Computed values

1. GeH₃BrClF (Pnma): rVV10 energy of formation -0.5 eV per atom
2. CoNi (Pnma): HSE06 hybrid DFT (remark: doubtful: the cell isn't fully relaxed) calculated band gap 0.0 eV
3. C18H18Cl2N2O2 (P-1), -2% biaxial strain in the (010) plane: rVV10 (remark: doubtful) mean electron mass 2.65 electron masses
4. Pb₄HgS₅ (I4/mmm): PET-MAD-S 1.6 (machine-learned potential) bulk modulus 37 GPa